KNaAlF5 (P4/mmm, No. 123) was studied in r2SCAN+rVV10, where its total magnetic moment per atom equals 0.0 Bohr magnetons per atom.

Pb2Fe2O5 (I-4m2, No. 119) was studied in PBE+U, where its total magnetic moment per atom equals 0.0 Bohr magnetons per atom.

Ag2GeTe3 (Cmc21, No. 36) was studied in r2SCAN+rVV10, where its total magnetic moment per atom equals 0.0 Bohr magnetons per atom.

Cs2CuF4 (Cmce) was studied in r2SCAN+rVV10, where its total magnetic moment per atom equals 0.1 Bohr magnetons per atom.